First-principles data

Q: What does r²SCAN give for Fe2IrPt (I4/mmm)?
A: The average net Bader charge per Fe atom is 0.81 e, the average net Bader charge per Ir atom is -0.76 e and the average net Bader charge per Pt atom is -0.85 e.

Q: What does r²SCAN+rVV10 give for C13H9ClN2O4 (P-1)?
A: The average net Bader charge per C atom is 0.46 e, the average net Bader charge per H atom is 0.21 e, the average net Bader charge per O atom is -1.23 e, the average net Bader charge per N atom is -1.36 e and the average net Bader charge per Cl atom is -0.23 e.

Q: What does r²SCAN give for LaSc2Ir9 (R-3m)?
A: The average net Bader charge per La atom is 1.61 e, the average net Bader charge per Sc atom is 1.72 e and the average net Bader charge per Ir atom is -0.56 e.

Task: estimate the r²SCAN+U result for Fe4OF7 (Cm).
Answer: average net Bader charge per Fe atom 1.70 e, average net Bader charge per O atom -1.23 e and average net Bader charge per F atom -0.80 e

Q: What does r²SCAN give for La3Ag4Al4 (Immm)?
A: The average net Bader charge per La atom is 1.47 e, the average net Bader charge per Ag atom is -1.39 e and the average net Bader charge per Al atom is 0.29 e.

Task: estimate the r²SCAN result for ZrNbGe (Pnma).
Answer: average net Bader charge per Zr atom 1.35 e, average net Bader charge per Nb atom 0.29 e and average net Bader charge per Ge atom -1.64 e

Task: estimate the r²SCAN result for Bi2O2(BO3) (Cmc21).
Answer: average net Bader charge per Bi atom 2.11 e, average net Bader charge per B atom 2.41 e and average net Bader charge per O atom -1.32 e

Task: estimate the r²SCAN result for GdSb2O4I (P4/mmm).
Answer: average net Bader charge per Gd atom 2.20 e, average net Bader charge per Sb atom 1.87 e, average net Bader charge per O atom -1.34 e and average net Bader charge per I atom -0.57 e

Task: estimate the r²SCAN result for Cs2Pd4U6S17 (P4/mnc).
Answer: average net Bader charge per Cs atom 0.84 e, average net Bader charge per Pd atom 0.26 e, average net Bader charge per U atom 2.12 e and average net Bader charge per S atom -0.91 e

Task: estimate the r²SCAN result for Co3In4 (R-3m).
Answer: average net Bader charge per Co atom -0.31 e and average net Bader charge per In atom 0.23 e

Q: What does r²SCAN give for Na2NiS2 (Cmc21)?
A: The average net Bader charge per Na atom is 0.85 e, the average net Bader charge per Ni atom is 0.41 e and the average net Bader charge per S atom is -1.05 e.

Task: estimate the r²SCAN result for SrAgGa2 (R-3m).
Answer: average net Bader charge per Sr atom 1.38 e, average net Bader charge per Ag atom -0.60 e and average net Bader charge per Ga atom -0.39 e

Q: What does r²SCAN+rVV10 give for C14H16N2O2S4 (P21/c)?
A: The average net Bader charge per C atom is 0.19 e, the average net Bader charge per H atom is 0.12 e, the average net Bader charge per O atom is -1.19 e, the average net Bader charge per N atom is -1.33 e and the average net Bader charge per S atom is 0.10 e.

Q: What does r²SCAN give for CaTe2O5 (P21/c)?
A: The average net Bader charge per Ca atom is 1.65 e, the average net Bader charge per Te atom is 2.35 e and the average net Bader charge per O atom is -1.27 e.

Task: estimate the r²SCAN result for Sc8CN3 (R-3m).
Answer: average net Bader charge per Sc atom 1.40 e, average net Bader charge per C atom -2.39 e and average net Bader charge per N atom -2.06 e

Q: What does r²SCAN give for Li3PaSe4 (P2/c)?
A: The average net Bader charge per Li atom is 0.91 e, the average net Bader charge per Pa atom is 2.17 e and the average net Bader charge per Se atom is -1.22 e.

Q: What does r²SCAN+U give for LiMnPO4 (Cmcm)?
A: The average net Bader charge per Li atom is 0.91 e, the average net Bader charge per Mn atom is 1.60 e, the average net Bader charge per P atom is 3.86 e and the average net Bader charge per O atom is -1.59 e.

Task: estimate the r²SCAN result for Sc6Fe2Ir (Immm).
Answer: average net Bader charge per Sc atom 1.18 e, average net Bader charge per Fe atom -1.88 e and average net Bader charge per Ir atom -3.30 e

Q: What does r²SCAN give for PuIn3 (Pm-3m)?
A: The average net Bader charge per Pu atom is 1.03 e and the average net Bader charge per In atom is -0.34 e.

Q: What does r²SCAN give for Ba2As6O11 (P-1)?
A: The average net Bader charge per Ba atom is 1.69 e, the average net Bader charge per As atom is 1.74 e and the average net Bader charge per O atom is -1.25 e.

Q: What does r²SCAN give for BiP3O9 (P21/c)?
A: The average net Bader charge per Bi atom is 2.26 e, the average net Bader charge per P atom is 3.89 e and the average net Bader charge per O atom is -1.55 e.

Q: What does r²SCAN+rVV10 give for CsSrLaBr6 (P-31c)?
A: The average net Bader charge per Cs atom is 0.87 e, the average net Bader charge per Sr atom is 1.59 e, the average net Bader charge per La atom is 2.02 e and the average net Bader charge per Br atom is -0.75 e.

Q: What does r²SCAN give for Rh2TiAl (I4/mmm)?
A: The average net Bader charge per Rh atom is -1.66 e, the average net Bader charge per Ti atom is 1.53 e and the average net Bader charge per Al atom is 1.78 e.

Q: What does r²SCAN+rVV10 give for Ba2Pd3As2 (P21/c)?
A: The average net Bader charge per Ba atom is 1.30 e, the average net Bader charge per Pd atom is -0.52 e and the average net Bader charge per As atom is -0.52 e.